We ran B3LYP-D4/C-PCM on the sixth transition state in the aqueous cleavage of the Si-N bond of Si(NH2)2F-NHSiH3 (a cluster model of silicon nitride) by H2O2 (keeping its O-O bond) (3 further explicit waters, etchant at 1 mol/L, associative path; at this point: H transfer) and found that its interatomic distance r(Si-N) for the bond to the departing group is 1.884 Å and its unsigned wavenumber of the imaginary mode is 775 cm^-1. We ran B3LYP-D4/C-PCM on the first intermediate in the aqueous cleavage of the Si-N bond of SiF3-NHSiH3 (a cluster model of silicon nitride) by acid hydrolysis with H3O⁺ (3 further explicit waters, etchant at 1 mol/L, associative path; at this point: adduct) and found that its interatomic distance r(Si-N) for the bond to the departing group is 1.723 Å, its new Si–O bond length is 1.934 Å and its ∠(new bond, bond to LG) is 88 deg.